Simulation summary

| Crystal | Space group | System | Method | Remark | Result | expt. |
|---|---|---|---|---|---|---|
| NiV | #221 | - | GGA-PBEsol | - | volume 11.9 Å³/atom | - |
| KHBrI | Pm | - | r²SCAN | - | static dielectric constant 5.7 | - |
| CCu2Ti2 | #166 | on the lattice of Ti2Au2C | r²SCAN | - | resistivity times mean free path, ρλ (along c) 23.22 10⁻¹⁶ Ω m² | - |
| AsBaO6Sb | #149 | - | r²SCAN | doubtful | hole mass (harmonic mean over directions) 3.090 m_e | - |
| Cu2IrHg | P4/mmm | - | r²SCAN | - | theoretical band gap 0.00 eV | - |
| Bi2ScO4F | C2/m | on the lattice of Bi2TlO4F | r²SCAN+D3(BJ)-ATM | - | mean electronic relative permittivity 5.450; long-wavelength refractive index (mean over directions) 2.334 | - |
| Ag2Al | #12 | - | GGA-PBEsol | - | lowest optical phonon at the zone centre (negative if imaginary) 66.39 cm⁻¹ | - |
| Ba2F2Nb2OSe2 | #139 | - | HSE | - | formation energy -2.34 eV/atom | - |
| LiBaBi | P-6m2 | - | PET-MAD-S 1.6 (machine-learned potential) | - | volume 33.8 Å³/atom | - |
| TaRu4CN4 | P3m1 | - | r²SCAN | - | formation energy 0.31 eV/atom | - |
| ordered Ta1.5Nb2.5Au | #38 | at 2 GPa | r²SCAN | without LO-TO splitting | highest zone-center phonon 225 cm-1 | - |
| B2 RuAl | Pm-3m | -3.6% uniaxial strain along [001] | PBEsol+DMFT | - | largest lasting moment of a d shell in the paramagnet 0.136 μB; largest instantaneous moment of a d shell 1.405 μB; mass enhancement of the quasiparticles 1.199 | - |
| HfS5TeTiZr | #1 | - | rVV10 | - | hole mass (harmonic mean over directions) 0.409 m_e; highest zone-centre vibration of the computed cell 312.8 cm⁻¹; energy of mixing from HfZrTiS6 and HfZrTiTe6 in the P312 structure 10.66 meV/atom | - |
| NbPtZn | #63 | - | HSE | doubtful: it relaxed to a cell whose proportions differ from the given one's by over 8% | formation energy -0.52 eV/atom | - |
| IrRh7 | #225 | - | GGA-PBEsol | - | bulk modulus 308 GPa | - |
| OZn | #186 | - | HSE | - | theoretical band gap 2.41 eV | OZn (wurtzite, P63mc): band gap 3.2 eV |
| Sr4TeSe3 | P4/mmm | - | GW (G0W0 from HSE06) | - | theoretical band gap 3.61 eV | - |
| Cd2Mg2S3Se | #160 | - | GGA-PBEsol | - | electron effective mass 0.16 m_e | - |
| BaMo2O8Sr | #6 | +1.6% biaxial strain in the (100) plane | GGA-PBEsol | - | lowest optical phonon at the zone centre (negative if imaginary) 38.90 cm⁻¹ | - |
| Au8CaPd2Sr | #44 | - | r²SCAN | - | volume 20.4 Å³/atom | - |
| Al2NiSc | #63 | - | r²SCAN | - | formation energy -0.70 eV/atom | - |
| CdSe3TeZn3 | #156 | - | r²SCAN | doubtful | lattice thermal conductivity along the c axis at 300 K 5.453 W/(m K) | - |
| Al2MoZn | #139 | - | AM05+SOC | doubtful: it includes the strain energy of another functional's geometry | formation energy -0.26 eV/atom | - |
| ordered PbGe0.25Sn0.75 | #38 | - | MACE-MPA-0 (machine-learned potential) | - | shear modulus (Hill average) 6.35 GPa; Young's modulus (Hill average) 17.78 GPa; Poisson's ratio (Hill average) 0.400; longitudinal speed of sound in a polycrystal 2.338 km/s; transverse speed of sound in a polycrystal 0.954 km/s; elastic Debye temperature 96.12 K | - |